Calculated properties

- CaLaAgTe3 (010) surface (P2_1/m, #11), 10.8 Å thin film: vdW-DF-cx electron affinity (EA) 3.94 eV
- BeZnS2 (11-20) surface (Cm, #8), 5.4 Å thin film: WC electron affinity (EA) 3.58 eV
- ordered Cd0.4Zn0.6S (010) surface (Cm, #8), 5.8 Å thin film: r2SCAN+D3(BJ) electron affinity (EA) 3.61 eV
- KTaN2 (110) surface (I-42d, #122), 6.1 Å thin film: GGA-PBEsol electron affinity (EA) 2.71 eV
- ordered InTe0.5S0.5, neutral tellurium monovacancy (V_Te) in a sheet, 36-site supercell: DFT-LDA (remark: doubtful) electron affinity (EA) 5.19 eV
- Mg2MnCl6, substitutional oxygen impurity at the chlorine site (O_Cl) (next to 1 Mg and 2 Mn) in a sheet, on 1 of 18 sublattice sites: r2SCAN+rVV10 (remark: doubtful) electron affinity (EA) 6.00 eV
- CdTe (001) surface (Pnma, #62), 15.3 Å thin film: r²SCAN electron affinity (EA) 4.08 eV [expt.: CdTe (F-43m): electron affinity 4.28 eV (p-type)]
- RbAuBr4 (001) surface (P2_1/c, #14), 4.4 Å thin film: HSE electron affinity (EA) 4.70 eV
- Tl2ReCl6 (111) surface (Fm-3m, #225), 22.5 Å thin film: HSE (remark: not the ground state) electron affinity (EA) 4.15 eV
- FeSeS (001) surface (P2_13, #198), 8.3 Å thin film: TASK electron affinity (EA) 3.78 eV
- ordered In0.5Al0.5S (010) surface (Ima2, #46), 4.5 Å thin film: GGA-PBEsol electron affinity (EA) 3.66 eV
- orthorhombic LaTaO4 (110) surface, 7.6 Å thin film: GAM electron affinity (EA) 2.48 eV